First-principles data

- O-site N dopant in low-density a-InGaZnO$_4$ (5.24 g/cc), at an O site with original Zn–O bonds of 2.02 and 2.04 Å and In–O bonds of 2.22 and 2.23 Å: HSE (remark: a learned potential made the glass; not checked against measurements, and a related check on crystals missed; a single hole may be bound too weakly; one site in one model) (1−/0) acceptor level below the conduction band 1.28 eV, (1−/0) acceptor level above the valence band 1.38 eV